When gaseous SbOCl3 (name: trichlorooxoantimony) is calculated with ωB97X-D3(BJ), the Sb-O distance is 1.784 Å, the Sb-Cl distance (center to ligand) is 2.275 Å, the smallest Cl-Sb-Cl angle is 101 degrees, the largest Cl-Sb-Cl angle is 102 degrees and the Cl-Sb-O angle is 117 degrees.
We ran ωB97X-D3(BJ) on gaseous SbOF3⁻ (doublet, anion of: trifluorooxoantimony) and found that its Sb-O distance is 1.830 Å, its shortest Sb-F distance (center to ligand) is 1.922 Å, its longest Sb-F distance (center to ligand) is 2.007 Å, its smallest F-Sb-F angle is 86 degrees, its largest F-Sb-F angle is 136 degrees and its smallest F-Sb-O angle is 104 degrees.
We ran ωB97X-D3(BJ) on gaseous SbOF (name: fluorooxoantimony) and found that its Sb-O distance is 1.780 Å, its Sb-F distance is 1.916 Å and its F-Sb-O angle is 103 degrees.
We ran ωB97X-D3(BJ) on gaseous SbOCl (name: chlorooxoantimony) and found that its Sb-O distance is 1.784 Å, its Sb-Cl distance is 2.342 Å and its Cl-Sb-O angle is 104 degrees.
We ran B3LYP-D4/C-PCM on the first transition state in the aqueous cleavage of the Sb-O bond of Sb(OH)2-OSb(OH)2 (a cluster model of the native oxide of a III-V compound of Sb) by HCl (3 further explicit waters, etchant at 1 mol/L, its parts already together, associative path; at this point: Sb-Cl forms and H transfer) and found that its Sb-O distance (bond to the leaving group) is 2.073 Å, its magnitude of the imaginary frequency is 680 cm-1, its Sb-Cl distance (forming bond) is 3.061 Å and its angle between the forming bond and the bond to the leaving group is 91 degrees.
When gaseous SbO⁺ (singlet, cation of: antimony monoxide) is calculated with ωB97X-D3(BJ), the Sb-O distance is 1.744 Å.